DFT results

Within MACE-MPA-0 (machine-learned potential), B6NP3Sb2 (space group P3m1, no. 156) (remark: without LO-TO splitting) is found to have a highest Γ-point phonon frequency of 955 cm-1.